Simulation summary

HSE06 hybrid DFT run on Ge (germanium), fluorine interstitial defect complexed with an oxygen interstitial defect finished: binding energy (positive if they attract) (F_i(+1) + O_i(0) → F_i–O_i(+1)) = 0.56 eV, binding energy (positive if they attract) (F_i(-1) + O_i(0) → F_i–O_i(-1)) = 0.43 eV
HSE06 hybrid DFT run on CuAuBr₂Cl₂ (C2/c, no. 15) finished: calculated layer band gap = 1.25 eV
r2SCAN meta-GGA run on Ca₂Pd₂In(110) surface (C2/c, no. 15), top layer 2 Ca, then Pd finished: work function = 2.8 eV
HSE06 hybrid DFT run on rhombohedral lanthanum aluminate, gallium interstitial migration, q=+3 finished: migration barrier (along [1 2 -1]) = 0.28 eV